{"formula": "monoclinic Mo3 S7 Se1 Ti1", "sg": "Pm", "xc": "HSE06+D3(BJ)", "DOS within ~0.4 eV of EF [states/eV per atom]": 0.179}
{"formula": "TiAl3-type Pd3In", "xc": "DFT (PBEsol)", "DOS within ~0.4 eV of EF [states/eV per atom]": 0.582}
{"formula": "Zr3Ti3GeSi2", "sg": "P31m", "case": "Hf substituting for Ti, 1 in 9", "xc": "r2SCAN+SOC", "DOS within ~0.4 eV of EF [states/eV per atom]": 0.671}
{"formula": "tetragonal Ag5 Ca1 Mg1", "sg": "I-4m2", "case": "Au_Mg defect, substituted fraction x = 1/4", "xc": "r2SCAN+rVV10", "DOS within ~0.4 eV of EF [states/eV per atom]": 0.338}